{"compound": "interstitial O impurity at the asymmetric Σ75 grain boundary (3 -4 0)/(2 -11 10) of bcc W, misorientation angle 52.2°", "system": "site no. 2 of 117 in order of increasing energy from a machine-learning potential, 0.66 solutes per nm²", "method": "r2SCAN meta-GGA", "remark": "not checked against measurements", "segregation energy from its most stable site in bulk W (negative if bound) [eV]": -3.32}